Simulation summary

| formula | symmetry | case | theory | remark | result |
|---|---|---|---|---|---|
| NaBi₂NbO₆ | P2₁/c | - | DFT (PBEsol) | doubtful | hole conductivity effective mass (directional harmonic mean) 0.806 m_0 |
| Mn₂AuC | R3̄m | Li_Au, 14.3% Li doping | r2SCAN meta-GGA | - | unit cell dimension a 2.909 Å; unit-cell edge length c 19.83 Å; mean distance between the dopant and its 12 nearest neighbours 2.823 Å; change in average atomic volume -0.664 % |
| Rb4BeP2 | - | (11-20) film, about 9 Å thick (on the ordered crystal's own axes) | HSEsol | - | theoretical bandgap energy 0.83 eV |
| AlPS₄ | C2/m | neutral Vac_S (3-fold site), periodic cell with 48 atoms | HSE06+D3(BJ) | - | theoretical widest DOS gap near the Fermi level EF 2.736 eV; theoretical gap between the highest occupied and lowest unoccupied levels 2.736 eV |
| RbTlS | P3m1 | - | HISS | - | theoretical Eg^dir 2.425 eV |
| Hf₂AlN(112̄0) surface | R3̄m | film 4.7 angstroms in thickness | HSE06 hybrid DFT | - | theoretical bandgap energy 0.00 eV |
| Au2Cu2Sn3Bi | P3m1 | - | HSE06 hybrid DFT | - | average DOS within approximately ±0.4 eV of the Fermi level 0.365 states/eV per atom |
| FeZn₂Al₃Ga₃ | P6̄2m | - | r2SCAN meta-GGA | - | volume 14.9 Å3/atom |